With r2SCAN+rVV10, we obtain for the band of the C-C stretch of CH2 bonded to two C (mixed with the bend of CH bonded to two C and Ru; one mode per cell) at the reacting site after the step Ru(chd)(CO)3 → Ru(chd)(CO)2* + CO (chd = 1,3-cyclohexadiene) on α-cristobalite SiO2(101) with 4.9 single silanols per nm² (1.6 nm² cell) (remark: not checked against measurements; the product may have lower forms) a surface-normal component of the infrared intensity per cell of 0.2 km/mol. Calculations on the band of the bend of OH bonded to two Al (the 3rd highest in wavenumber of 3 such; one mode per cell) at the reacting site before the step O-H* + Si(nPr)Cl3 → O-Si(nPr)Cl2* + HCl on hydroxylated α-Al2O3(0001) surface with 15.3 bridging OH groups per nm² (1.4 nm² cell) with r2SCAN+rVV10 (remark: not checked against measurements; less sure, as it couples to atoms that were held) yield a surface-normal component of the infrared intensity per cell of 3.8 km/mol. With r2SCAN+rVV10, we obtain for the band of the bend of NH bonded to two Si (the lower in wavenumber of 2 such; one mode per cell) at the reacting site after the step N-H* + SiHCl3 → N-SiHCl2* + HCl on β-Si3N4(0001) (NH2: 6.0 nm⁻², NH: 6.0 nm⁻²) (1.5 nm² cell) (remark: not checked against measurements; the product may have lower forms) a surface-normal component of the infrared intensity per cell of 2.5 km/mol. Calculations on the band of the wag of CH2 bonded to C and three Mo (one mode per cell) at the reacting site before the step Et* + H* → C2H6 (earlier: C2H6 dissociates at a bond to H) on Mo(110) (clean) (1.1 nm² cell) with PBEsol (remark: not checked against measurements) yield a surface-normal component of the infrared intensity per cell of 1.2 km/mol. Calculations on the band of the bend of OH bonded to Ga (mixed with the bend of OH bonded to two Zn; the higher in wavenumber of 2 such; one mode per cell) at the reacting site after the step O-HfCl3* + H2O → O-HfCl2(OH)* + HCl (earlier: HfCl4 binds at O-H and loses Cl as HCl) on amorphous InGaZnO4 surface model (OH coverage = 6.9 nm⁻²) (1.2 nm² cell) with PBEsol (remark: not checked against measurements; one small patch, and a learned potential made the glass; other bonds also changed, which the equation doesn't show; the product may have lower forms) yield a surface-normal component of the infrared intensity per cell of 0.4 km/mol. With r2SCAN+rVV10, we obtain for the band of the symmetric P-H stretch of PH2 bonded to Si (one mode per cell) at the reacting site after the step PH3(g) → PH2* + H* (at two neighbouring top atoms (bare Si and bare Si)) on H/Si(111) (H-capped everywhere but the reacting site) (1.2 nm² cell) (remark: not checked against measurements; the product may have lower forms) a surface-normal component of the infrared intensity per cell of 2.6 km/mol. With PBEsol, we obtain for the band of the O-H stretch of hydrogen-bonded OH bonded to two Hf (the 3rd highest in wavenumber of 3 such; one mode per cell) at the reacting site after the step O-H* + TaCl5 → O-TaCl4* + HCl on HfO2(-111) (monoclinic, hydroxylated, terminal OH 2.3/nm², bridging OH 2.3/nm²) (1.3 nm² cell) (remark: not checked against measurements; the product may have lower forms) a surface-normal component of the infrared intensity per cell of 30 km/mol. With PBEsol, we obtain for the band of the in-plane vibration of H bonded to three Ru (the higher in wavenumber of 2 such; 2 modes per cell) at the reacting site after the step H2 → H* + H* (H2 dissociates at a bond to H) on (2×2)-O/Ru(0001), 0.25 ML in hcp hollow sites (1.0 nm² cell) (remark: not checked against measurements; the product may have lower forms) a surface-normal component of the infrared intensity per cell of 0.0 km/mol.